Calculated properties

- Cl1 Fr2 H1 (space group R3̄m), neutral francium-site vacancy (V_{Fr}), 28-atom cell: DFT-r2SCAN cell spin magnetic moment 1 Bohr magnetons, largest local magnetic moment (spin contribution) 0.210 Bohr magnetons
- ordered SrMg₀.₅Zn₀.₅, (110)-oriented film, about 14 Å thick (on the ordered crystal's own axes), with Hg for the outermost Zn: DFT-PBEsol mean nearest-neighbour distance 3.338 Å, vertical height h between the lowest and highest atoms 11.17 Å, d_NN between a substituted site and the rest of the film 3.230 Å